KBa2PuO6 (P21/c) was studied in r2SCAN+U, where its magnetic moment at the Pu site equals 1.25 μB. P2 S6 Zr1 (Fdd2) was studied in r2SCAN+rVV10, where its theoretical derivative of the smallest direct gap with respect to ln V equals 0.30 eV and its bulk modulus (K) equals 13.1 GPa. Within r²SCAN, Nb5 Sn1 Ta2 (I4/mmm) is found to have an EFG V<sub>zz</sub> (Ta) of 17.4 ×10²¹ V/m², an asymmetry parameter of the electric field gradient at Ta of 0.00, a magnitude of the Ta quadrupole coupling constant of 1337 MHz, a position of the highest-frequency peak in the tantalum NQR spectrum of 286 MHz, an EFG V<sub>zz</sub> (Sn) of 3.26 ×10²¹ V/m² and an asymmetry parameter of the electric field gradient at Sn of 0.00. Within HSE06, Cr1 F6 K1 Mn1 (P-31c) is found to have a maximum magnitude of the atomic-sphere moment μ(Mn) of 4.29 μB and a maximum magnitude of the atomic-sphere moment μ(Cr) of 2.44 μB.